{"formula": "SrRu2O6", "sg": "P63/mcm", "case": "(0001) surface, ending in half a plane of Sr over 3 O", "xc": "r2SCAN meta-GGA", "E_surf [J/m2]": 0.9}
{"formula": "Sc₂AsSe(0001) surface", "sg": "P6₃/mmc", "case": "top layer half a layer of Se, then Sc", "xc": "r2SCAN meta-GGA", "E_surf [J/m2]": 1.2}
{"formula": "CuAg₅(100) surface", "sg": "P4/mmm", "case": "top layer half a layer of CuAg₂, then 3 Ag", "xc": "r2SCAN meta-GGA", "E_surf [J/m2]": 1.1}
{"formula": "MgZnCoF₆(101̄0) surface", "sg": "P3̄1c", "case": "top layer ZnF₂ (out of ZnCoF₄), then CoF₂ (out of ZnCoF₄) and Mg₂F₄", "xc": "r2SCAN+U", "E_surf [J/m2]": 0.9}
{"formula": "BaSr₂Ga₄(013) surface", "sg": "Immm", "case": "top layer Sr, then Ga", "xc": "r2SCAN meta-GGA", "E_surf [J/m2]": 0.6}
{"formula": "LiEuSb(001) surface", "sg": "Pnma", "case": "top layer Eu, then Sb", "xc": "r2SCAN+rVV10", "E_surf [J/m2]": 0.9}
{"formula": "Rh₃PdIn₄(112̄0) surface", "sg": "R3̄m", "case": "top layer Rh₃PdIn₄, then Rh₃PdIn₄", "xc": "r2SCAN meta-GGA", "E_surf [J/m2]": 1.0}
{"formula": "calcite-type aluminum orthoborate(101̄4) surface", "case": "top layer O, then AlBO", "xc": "r2SCAN meta-GGA", "E_surf [J/m2]": 1.1}
{"formula": "pyrite-type platinum diantimonide(100) surface", "sg": "Pa3̄", "case": "top layer Sb, then Pt", "xc": "r2SCAN meta-GGA", "E_surf [J/m2]": 0.8}
{"formula": "hafnium triselenide(130) surface", "sg": "Cmcm", "case": "top layer Se, then Se and HfSe", "xc": "r2SCAN+rVV10", "E_surf [J/m2]": 0.3}
{"formula": "CoGeS(010) surface", "sg": "P2₁/c", "case": "top layer GeS, then Co", "xc": "r2SCAN meta-GGA", "E_surf [J/m2]": 1.3}
{"formula": "Sr₅In₃(101) surface", "sg": "I4/mcm", "case": "top layer half a layer of Sr, then Sr and In", "xc": "r2SCAN meta-GGA", "E_surf [J/m2]": 0.6}